Relaxed structures from a DFT study of S on P's site at the In core of the Lomer edge dislocation in InP (F-43m)

They can include metastable forms and reference structures, such as a clean host or a free molecule. Learned potentials proposed many of the starting structures, and made any amorphous part.

The defect in the dipole's cell (In280P279S, charge -1), relaxed in r2SCAN:
560
Lattice="20.6708 -20.9767 -2.0937 20.6722 20.9767 2.0832 0 0 16.707" pbc="T T T"
In 20.708 -18.759 -0.004
P 22.873 -17.261 -0.009
P 18.743 -17.196 -0.005
In 21.269 -12.768 -0.006
In 25.402 -12.801 -0.007
In 17.206 -12.645 -0.006
In 13.133 -12.452 -0.004
P 27.555 -11.351 -0.008
P 23.353 -11.261 -0.006
P 19.283 -11.202 -0.006
P 11.023 -11.098 -0.003
P 15.229 -11.095 -0.004
In 8.949 -6.93 -0.002
In 13.086 -6.911 -0.004
In 17.189 -6.831 -0.005
In 21.205 -6.741 -0.006
In 25.365 -6.733 -0.007
In 29.591 -6.658 -0.008
In 33.793 -6.659 -0.008
P 11.009 -5.53 -0.003
P 6.929 -5.446 -0.002
P 15.107 -5.433 -0.004
P 19.126 -5.229 -0.005
P 23.238 -5.225 -0.006
P 27.419 -5.176 -0.006
P 35.965 -5.177 -0.01
P 31.692 -5.072 -0.008
In 9.655 -1.239 -0.002
In 12.408 -1.202 -0.003
In 5.566 -0.983 -0.001
In 16.336 -0.852 -0.004
In 1.553 -0.772 0
In 20.481 -0.766 -0.005
In 24.69 -0.734 -0.005
In 34.433 -0.651 -0.008
In 38.697 -0.734 -0.011
In 28.955 -0.65 -0.008
P 20.234 -20.204 2.082
In 23.129 -15.784 2.081
In 19.011 -15.734 2.084
P 25.289 -14.321 2.075
P 21.121 -14.244 2.081
P 17.118 -14.079 2.082
In 19.297 -9.754 2.082
In 23.371 -9.757 2.083
In 27.552 -9.799 2.081
In 11.023 -9.697 2.086
In 15.214 -9.69 2.084
P 8.921 -8.329 2.088
P 13.116 -8.318 2.084
P 17.27 -8.253 2.083
P 25.455 -8.255 2.081
P 21.315 -8.221 2.082
P 29.62 -8.216 2.08
In 10.998 -4.111 2.077
In 7.064 -4.044 2.091
In 14.974 -4.012 2.08
In 18.9 -3.767 2.084
In 23.018 -3.738 2.082
In 27.268 -3.66 2.082
In 36.113 -3.66 2.079
In 31.693 -3.514 2.081
P 12.957 -2.573 2.078
P 9.039 -2.55 2.088
P 5.242 -2.32 2.13
P 16.787 -2.283 2.086
P 20.879 -2.22 2.083
P 25.044 -2.206 2.083
P 38.339 -2.204 2.078
P 29.36 -2.11 2.08
P 34.023 -2.11 2.08
In 13.568 2.005 2.091
In 8.557 2.078 2.144
In 4.222 2.182 2.102
In 17.84 2.182 2.085
In 22.016 2.214 2.084
In 26.095 2.255 2.082
In 37.301 2.255 2.079
In 29.918 2.753 2.083
In 33.473 2.751 2.078
P 11.04 3.215 2.079
P 6.475 3.605 2.069
P 15.595 3.616 2.086
P 19.859 3.718 2.085
P 23.981 3.777 2.083
P 27.811 4.071 2.083
P 35.581 4.069 2.078
P 31.697 4.468 2.08
In 8.948 8.019 2.09
In 13.102 8.012 2.087
In 17.318 8.17 2.086
In 21.449 8.205 2.083
In 25.508 8.327 2.084
In 29.586 8.523 2.081
P 11.026 9.604 2.086
P 15.164 9.622 2.086
P 19.366 9.714 2.084
P 23.433 9.773 2.084
P 27.485 9.876 2.082
In 25.519 14.132 2.082
In 17.345 14.239 2.085
In 21.498 14.225 2.084
P 19.472 15.749 2.084
P 23.581 15.735 2.082
In 20.704 -18.759 4.171
P 22.864 -17.258 4.17
P 18.739 -17.196 4.172
In 21.269 -12.769 4.17
In 25.403 -12.809 4.167
In 17.206 -12.645 4.171
In 13.133 -12.452 4.173
P 27.555 -11.355 4.168
P 23.355 -11.264 4.169
P 19.283 -11.202 4.17
P 11.023 -11.098 4.175
P 15.229 -11.095 4.172
In 8.954 -6.925 4.177
In 13.084 -6.906 4.168
In 17.187 -6.83 4.17
In 21.206 -6.742 4.171
In 25.365 -6.734 4.17
In 29.591 -6.658 4.169
In 33.794 -6.659 4.17
P 11.011 -5.521 4.165
P 6.933 -5.444 4.183
P 15.106 -5.429 4.169
P 19.127 -5.23 4.172
P 23.238 -5.225 4.17
P 27.42 -5.177 4.17
P 35.965 -5.177 4.168
P 31.692 -5.072 4.169
In 9.666 -1.221 4.186
In 12.403 -1.227 4.176
In 1.562 -0.766 4.179
In 5.724 -0.837 4.188
In 16.329 -0.849 4.175
In 20.481 -0.766 4.172
In 24.69 -0.734 4.172
In 28.955 -0.65 4.169
In 34.433 -0.651 4.169
In 38.697 -0.732 4.166
P 7.946 0.617 4.163
P 14.116 0.613 4.179
P 3.756 0.738 4.181
P 18.293 0.738 4.172
P 22.485 0.77 4.172
P 26.692 0.84 4.17
P 36.699 0.842 4.167
P 30.577 1.374 4.171
P 32.811 1.373 4.166
In 11.027 4.813 4.186
In 6.667 5.104 4.176
In 15.395 5.106 4.176
In 19.593 5.191 4.174
In 23.708 5.239 4.171
In 27.698 5.503 4.172
In 35.692 5.502 4.166
In 31.696 5.82 4.169
P 8.926 6.442 4.173
P 13.127 6.44 4.173
P 17.438 6.663 4.174
P 21.601 6.732 4.172
P 25.6 6.896 4.172
P 29.591 7.133 4.17
P 33.8 7.134 4.168
In 11.023 11.169 4.176
In 15.163 11.173 4.175
In 19.343 11.215 4.173
In 23.415 11.217 4.173
In 27.497 11.276 4.171
P 17.26 12.719 4.174
P 25.443 12.717 4.173
P 13.097 12.76 4.175
P 21.398 12.751 4.174
In 19.687 17.235 4.173
In 23.785 17.183 4.179
P 21.83 18.756 4.174
P 20.233 -20.204 6.259
In 23.126 -15.782 6.258
In 19.009 -15.733 6.26
P 25.284 -14.317 6.257
P 21.118 -14.242 6.26
P 17.116 -14.077 6.26
In 19.297 -9.754 6.258
In 23.373 -9.761 6.259
In 27.552 -9.802 6.257
In 11.025 -9.695 6.263
In 15.214 -9.689 6.258
P 8.924 -8.327 6.264
P 13.117 -8.315 6.256
P 17.271 -8.252 6.258
P 25.455 -8.257 6.258
P 21.317 -8.224 6.259
P 29.619 -8.218 6.257
In 11.02 -4.126 6.264
In 7.064 -4.017 6.266
In 14.986 -4.017 6.262
In 18.904 -3.767 6.261
In 23.02 -3.738 6.259
In 27.27 -3.66 6.258
In 36.116 -3.66 6.256
In 31.694 -3.514 6.257
P 9.07 -2.573 6.266
P 12.973 -2.581 6.263
P 5.257 -2.28 6.265
P 16.793 -2.282 6.262
P 20.882 -2.22 6.26
P 25.046 -2.206 6.26
P 38.341 -2.205 6.254
P 29.362 -2.11 6.257
P 34.024 -2.11 6.257
In 8.517 2.019 6.265
In 13.546 2.01 6.264
In 4.215 2.188 6.269
In 17.836 2.183 6.261
In 22.015 2.214 6.261
In 26.094 2.255 6.259
In 37.298 2.256 6.255
In 29.918 2.753 6.26
In 33.472 2.752 6.255
P 11.027 3.206 6.263
P 6.466 3.61 6.262
P 15.589 3.611 6.262
P 19.857 3.717 6.261
P 23.98 3.777 6.259
P 27.81 4.071 6.26
P 35.58 4.07 6.254
P 31.695 4.469 6.257
In 8.947 8.012 6.265
In 13.101 8.009 6.264
In 17.318 8.17 6.263
In 21.449 8.205 6.261
In 25.508 8.327 6.261
In 29.587 8.524 6.258
P 11.024 9.6 6.262
P 15.163 9.62 6.263
P 19.366 9.714 6.262
P 23.433 9.773 6.262
P 27.486 9.875 6.26
In 25.523 14.136 6.261
In 17.347 14.24 6.262
In 21.501 14.227 6.264
P 19.474 15.75 6.262
P 23.583 15.736 6.27
In 20.704 -18.759 8.346
P 22.864 -17.258 8.346
P 18.739 -17.196 8.349
In 21.268 -12.768 8.348
In 25.403 -12.809 8.347
In 17.205 -12.642 8.348
P 27.554 -11.355 8.346
P 23.355 -11.264 8.349
P 19.283 -11.201 8.348
P 15.228 -11.09 8.349
In 17.193 -6.833 8.348
In 21.208 -6.743 8.347
In 25.366 -6.734 8.346
In 29.592 -6.658 8.344
In 33.795 -6.658 8.345
P 15.112 -5.436 8.349
P 19.13 -5.231 8.348
P 23.24 -5.225 8.347
P 27.421 -5.177 8.347
P 35.967 -5.177 8.344
P 31.693 -5.072 8.345
In 16.326 -0.847 8.349
In 20.48 -0.765 8.348
In 24.69 -0.734 8.348
In 28.956 -0.65 8.345
In 34.433 -0.651 8.345
In 38.698 -0.732 8.343
P 14.113 0.615 8.35
P 18.292 0.738 8.348
P 22.485 0.77 8.349
P 26.692 0.84 8.347
P 36.698 0.841 8.344
P 30.577 1.374 8.348
P 32.811 1.373 8.343
In 15.392 5.105 8.35
In 19.593 5.191 8.35
In 23.708 5.238 8.348
In 27.699 5.503 8.348
In 35.692 5.502 8.343
In 31.696 5.82 8.346
P 21.601 6.731 8.348
P 25.6 6.895 8.349
P 29.591 7.134 8.347
P 33.8 7.135 8.345
In 23.417 11.219 8.35
In 27.499 11.279 8.347
P 25.445 12.719 8.35
In 19.694 17.238 8.35
In 23.813 17.213 8.349
In 13.134 -12.452 8.35
P 11.025 -11.098 8.351
In 8.951 -6.92 8.351
In 13.093 -6.916 8.35
P 11.02 -5.535 8.351
P 6.933 -5.436 8.352
In 9.66 -1.218 8.351
In 12.398 -1.224 8.35
In 1.566 -0.761 8.354
In 5.728 -0.843 8.352
P 7.939 0.62 8.351
P 3.759 0.738 8.353
In 11.026 4.807 8.351
In 6.661 5.107 8.352
P 8.925 6.44 8.351
P 13.126 6.439 8.35
P 17.437 6.661 8.35
In 11.023 11.167 8.351
In 15.163 11.173 8.351
In 19.344 11.216 8.35
P 17.26 12.719 8.35
P 13.096 12.759 8.351
P 21.399 12.752 8.352
P 21.835 18.758 8.35
P 20.234 -20.204 10.435
In 23.129 -15.784 10.434
In 19.011 -15.733 10.436
P 25.289 -14.321 10.439
P 21.121 -14.244 10.437
P 17.117 -14.077 10.435
In 19.297 -9.753 10.437
In 23.371 -9.757 10.435
In 27.552 -9.799 10.432
In 11.025 -9.695 10.439
In 15.214 -9.689 10.44
P 8.924 -8.327 10.438
P 13.117 -8.315 10.444
P 17.27 -8.252 10.439
P 25.455 -8.255 10.434
P 21.316 -8.221 10.436
P 29.62 -8.216 10.433
In 11.02 -4.126 10.437
In 7.064 -4.017 10.438
In 14.986 -4.017 10.437
In 18.904 -3.767 10.436
In 23.02 -3.738 10.435
In 27.27 -3.66 10.435
In 36.116 -3.66 10.432
In 31.694 -3.514 10.434
P 9.07 -2.573 10.437
P 12.973 -2.581 10.437
P 5.257 -2.28 10.439
P 16.793 -2.282 10.436
P 20.882 -2.22 10.436
P 25.046 -2.206 10.436
P 38.341 -2.205 10.431
P 29.362 -2.11 10.434
P 34.024 -2.111 10.434
In 8.517 2.019 10.437
In 13.546 2.01 10.435
In 4.215 2.188 10.436
In 17.836 2.182 10.436
In 22.015 2.214 10.437
In 26.094 2.255 10.436
In 37.298 2.255 10.432
In 29.918 2.753 10.437
In 33.472 2.751 10.431
P 11.027 3.206 10.438
P 6.466 3.61 10.442
P 15.589 3.611 10.437
P 19.857 3.717 10.438
P 23.98 3.777 10.436
P 27.811 4.071 10.437
P 35.58 4.07 10.431
P 31.696 4.468 10.434
In 8.947 8.012 10.437
In 13.101 8.009 10.438
In 17.318 8.17 10.438
In 21.449 8.204 10.437
In 25.51 8.328 10.437
In 29.587 8.525 10.435
P 11.024 9.6 10.439
P 15.163 9.62 10.44
P 19.366 9.713 10.437
P 23.434 9.772 10.437
P 27.487 9.877 10.435
In 25.525 14.143 10.436
In 17.349 14.241 10.438
In 21.509 14.236 10.437
P 23.59 15.748 10.436
P 19.476 15.751 10.438
In 20.708 -18.759 12.521
P 22.873 -17.261 12.525
P 18.743 -17.196 12.525
In 21.269 -12.768 12.525
In 25.402 -12.801 12.521
In 17.206 -12.645 12.525
In 13.133 -12.452 12.527
P 27.555 -11.351 12.521
P 23.353 -11.261 12.524
P 19.283 -11.202 12.525
P 11.023 -11.098 12.527
P 15.229 -11.095 12.527
In 8.954 -6.925 12.526
In 13.084 -6.906 12.532
In 17.187 -6.829 12.528
In 21.206 -6.741 12.524
In 25.365 -6.733 12.523
In 29.591 -6.658 12.521
In 33.794 -6.658 12.522
P 11.011 -5.52 12.536
P 6.933 -5.444 12.521
P 15.106 -5.429 12.53
P 19.126 -5.23 12.525
P 23.239 -5.225 12.524
P 27.42 -5.176 12.524
P 35.965 -5.177 12.52
P 31.692 -5.072 12.522
In 9.667 -1.221 12.516
In 12.403 -1.228 12.524
In 1.562 -0.766 12.528
In 5.724 -0.836 12.516
In 16.329 -0.849 12.523
In 20.481 -0.766 12.524
In 24.69 -0.734 12.525
In 28.956 -0.65 12.522
In 34.433 -0.651 12.522
In 38.697 -0.733 12.519
P 7.946 0.617 12.539
P 14.116 0.613 12.521
P 3.756 0.738 12.525
P 18.293 0.738 12.524
P 22.485 0.77 12.525
P 26.692 0.84 12.524
P 36.699 0.842 12.521
P 30.577 1.374 12.525
P 32.811 1.373 12.52
In 11.027 4.814 12.515
In 6.667 5.104 12.528
In 15.394 5.106 12.523
In 19.593 5.191 12.526
In 23.709 5.238 12.524
In 27.699 5.503 12.525
In 35.693 5.502 12.52
In 31.697 5.82 12.522
P 8.926 6.442 12.529
P 13.127 6.44 12.528
P 17.438 6.662 12.527
P 21.602 6.731 12.525
P 25.6 6.895 12.525
P 29.592 7.133 12.523
P 33.801 7.134 12.522
In 11.024 11.169 12.526
In 15.164 11.174 12.527
In 19.344 11.216 12.524
In 23.417 11.219 12.525
In 27.499 11.279 12.524
P 17.26 12.719 12.526
P 25.445 12.719 12.522
P 13.097 12.76 12.527
P 21.399 12.752 12.522
In 19.694 17.238 12.525
In 23.814 17.213 12.522
P 21.835 18.758 12.524
P 20.235 -20.2 14.612
In 23.13 -15.782 14.611
In 19.012 -15.734 14.614
P 25.285 -14.312 14.611
P 21.121 -14.244 14.613
P 17.118 -14.079 14.613
In 19.297 -9.754 14.613
In 23.371 -9.756 14.612
In 27.553 -9.799 14.61
In 11.023 -9.697 14.616
In 15.214 -9.69 14.615
P 8.922 -8.329 14.614
P 13.116 -8.318 14.616
P 17.27 -8.253 14.614
P 25.455 -8.255 14.612
P 21.315 -8.221 14.613
P 29.62 -8.215 14.61
In 10.998 -4.111 14.625
In 7.064 -4.044 14.613
In 14.974 -4.012 14.619
In 18.9 -3.767 14.613
In 23.018 -3.738 14.612
In 27.269 -3.659 14.612
In 36.113 -3.66 14.609
In 31.693 -3.514 14.611
P 12.957 -2.573 14.623
P 9.039 -2.549 14.615
P 5.242 -2.319 14.574
P 16.787 -2.282 14.613
P 20.879 -2.22 14.613
P 25.045 -2.206 14.613
P 38.339 -2.204 14.608
P 29.36 -2.11 14.611
P 34.023 -2.11 14.611
In 13.568 2.004 14.609
In 8.558 2.078 14.558
In 4.222 2.182 14.604
In 17.84 2.182 14.612
In 22.016 2.214 14.614
In 26.095 2.255 14.612
In 37.301 2.256 14.608
In 29.918 2.753 14.613
In 33.473 2.751 14.608
P 11.04 3.215 14.622
P 6.475 3.604 14.634
P 15.595 3.616 14.613
P 19.859 3.718 14.615
P 23.981 3.777 14.613
P 27.811 4.071 14.613
P 35.581 4.069 14.608
P 31.697 4.468 14.61
In 8.948 8.019 14.612
In 13.102 8.012 14.614
In 17.319 8.17 14.615
In 21.449 8.205 14.613
In 25.508 8.327 14.613
In 29.587 8.524 14.611
P 11.026 9.604 14.615
P 15.164 9.622 14.616
P 19.366 9.714 14.613
P 23.434 9.773 14.613
P 27.486 9.875 14.611
In 25.523 14.137 14.611
In 17.347 14.24 14.615
In 21.501 14.227 14.61
P 23.583 15.736 14.602
P 19.474 15.75 14.613
P 14.125 0.623 16.704
S 7.91 0.653 16.704
P 18.294 0.739 16.702
P 3.764 0.751 16.706
P 22.486 0.77 16.702
P 26.692 0.84 16.701
P 36.701 0.842 16.698
P 30.577 1.374 16.702
P 32.811 1.373 16.697
In 11.026 4.826 16.704
In 6.667 5.127 16.705
In 15.395 5.106 16.703
In 19.593 5.192 16.703
In 23.708 5.239 16.701
In 27.698 5.503 16.702
In 35.693 5.502 16.696
In 31.696 5.82 16.699
P 13.129 6.443 16.704
P 8.927 6.452 16.704
P 17.438 6.663 16.704
P 21.602 6.732 16.702
P 25.6 6.896 16.702
P 29.591 7.133 16.7
P 33.8 7.134 16.698
In 11.023 11.17 16.704
In 15.163 11.174 16.704
In 19.343 11.215 16.702
In 23.415 11.217 16.702
In 27.497 11.276 16.7
P 17.26 12.719 16.703
P 25.443 12.717 16.699
P 13.097 12.761 16.704
P 21.398 12.751 16.7
In 19.687 17.235 16.702
In 23.785 17.183 16.693
P 21.831 18.756 16.7
